Compound; Symmetry; Case; Method; Remark; Result
hexagonal InAuLa; P6̄2m; geometry optimized at the r²SCAN level; r2SCAN+SOC; -; "product of bulk resistivity and electron mean free path for current along a, with constant mean free path 47.0 ×10⁻¹⁶ Ω m²; (ρ₀λ)_c, constant mean free path 16.3 ×10⁻¹⁶ Ω m²; resistivity × mean free path (constant MFP, based on direction-averaged conductivity) 28.9 ×10⁻¹⁶ Ω m²"
L12 In₃Y; -; -; DFT (PBEsol); not checked against measurements; product of bulk resistivity and electron mean free path, ρ₀λ, for constant mean free path 11.1 ×10⁻¹⁶ Ω m²